DFT results

K2CN2 (#12) was studied in r²SCAN+rVV10, where its formation energy from the elements equals -0.63 eV per atom.
Within r²SCAN+U, Ni5GeO4(BO3)2 (Pmc21) is found to have a formation energy from the elements of -1.73 eV per atom.
MoTaN (#129) was studied in PBEsol, where its formation energy from the elements equals -0.90 eV per atom.
AlBeNa3Si2O8 (#18) was studied in r²SCAN, where its formation energy from the elements equals -2.83 eV per atom.
Within HSE06, Hf3O3N2 (#63) is found to have a formation energy from the elements of -2.82 eV per atom.
ZnAgLaAs2 (#10) was studied in r²SCAN, where its formation energy from the elements equals -0.84 eV per atom.
Within r²SCAN+rVV10, MgKBr3 (#194) is found to have a formation energy from the elements of -1.80 eV per atom.
Within r²SCAN+rVV10, zincblende CdTe (nonmagnetic calculation) is found to have a formation energy from the elements of -0.52 eV per atom. Measurements on CdTe (ZnS type, F-43m) find a formation enthalpy of -0.5275 eV/atom (298 K).
Within PBEsol, Pb3Zr5O (#193) is found to have a formation energy from the elements of -0.86 eV per atom.
Within r²SCAN, Ca3Li4Si2N6 (#12) is found to have a formation energy from the elements of -1.16 eV per atom.
Within r²SCAN, ScLa3O6 (#206) is found to have a formation energy from the elements of -3.64 eV per atom.
SrCuSeF (P4/nmm) was studied in r²SCAN, where its formation energy from the elements equals -2.26 eV per atom.